Computed values

a zero-bias junction of FE Hf0.5Zr0.5O2(001) (Pca2_1) with Ti-terminated TiN(111) on both sides (8 cation planes thick, ordered alloy, rock-salt TiN strained to fit the film, abrupt single-domain model, polarization counted from cubic fluorite, with 1/6 O removed for each outermost cation at its top interface, at the bottom electrode) was studied in LDA on r2SCAN+rVV10 geometries (remark: the same calculation in r2SCAN+rVV10 missed its lab check; a band edge is near the Fermi level in r2SCAN+rVV10, so carriers may spill into the film; electrons in the film probably pin an interface's barrier; includes any change in the interface's bonding), where its change in electron Schottky barrier height on polarization reversal (P away from minus toward the electrode) equals 0.36 eV. a short-circuited W(110)/Hf0.5Zr0.5O2(001)/W(110) capacitor with a polar Pca2_1 film (8 cation planes thick, ordered alloy, bcc W strained to fit the film, abrupt single-domain model, polarization counted from cubic fluorite, with 1/6 O added for each outermost cation at its top interface, at the top electrode) was studied in r2SCAN+rVV10 (remark: this method missed its lab check; includes any change in the interface's bonding), where its change in electron Schottky barrier height on polarization reversal (P away from minus toward the electrode) equals -0.44 eV and its eff. screening length equals -0.033 Å. Within PBEsol on r2SCAN+rVV10 geometries, a short-circuited Ir(111)/Hf0.5Zr0.5O2(111)/Ir(111) capacitor with the film in the ferroelectric Pca2_1 phase (6 cation planes thick, ordered alloy, fcc Ir strained to fit the film, abrupt single-domain model, polarization counted from cubic fluorite, with 1/2 O added for each outermost cation at its top interface, at the bottom electrode) (remark: the same calculation in r2SCAN+rVV10 missed its lab check; includes any change in the interface's bonding) is found to have a change in electron Schottky barrier height on polarization reversal (P away from minus toward the electrode) of -0.10 eV. a shorted capacitor of polar (Pca21) Hf0.5Zr0.5O2 (001) between Si-ended CoSi2(001) electrodes (8 cation planes thick, ordered alloy, fluorite-type CoSi2 strained to fit the film, abrupt single-domain model, polarization counted from cubic fluorite, with 1/2 F added for each outermost cation at its top interface, at the bottom electrode) was studied in RPBE on r2SCAN+rVV10 geometries (remark: the same calculation in r2SCAN+rVV10 missed its lab check; the electrode is strained by up to 5.1%; an electrode reconstructed; includes any change in the interface's bonding), where its change in electron Schottky barrier height on polarization reversal (P away from minus toward the electrode) equals -0.05 eV. Within RPBE on r2SCAN+rVV10 geometries, a short-circuited Ru(0001)/ZrO2(111)/Ru(0001) capacitor with a polar Pca2_1 film (6 cation planes thick, hcp Ru strained to fit the film, abrupt single-domain model, polarization counted from cubic fluorite, with 1/2 O added and 1/2 H added for each outermost cation at its top interface, at the top electrode) (remark: the same calculation in r2SCAN+rVV10 missed its lab check; includes any change in the interface's bonding) is found to have a change in electron Schottky barrier height on polarization reversal (P away from minus toward the electrode) of -0.32 eV.